Simulation summary

crystal, symmetry, case, functional, result
BaYCuCoO5, #99, +2% [100] uniaxial strain, DFT-PBEsol, c-axis lattice parameter 7.394 angstrom; crystal density 6.563 g/cm³; mean nearest-neighbour (NN) spacing 2.040 angstrom; shortest bond length from Cu to its first coordination sphere 1.906 angstrom; largest Cu–ligand distance in the first coordination shell 1.958 angstrom; average lateral strain -0.649 %
Ce3HfO8, P4/mmm, -, DFT-r2SCAN, "crystal density 7.948 g/cm³; mean nearest-neighbour (NN) spacing 2.295 angstrom; a 3.763 angstrom; c-axis lattice parameter 10.72 angstrom; ⟨dNN⟩ (Hf site, 8-fold coordination) 2.245 angstrom"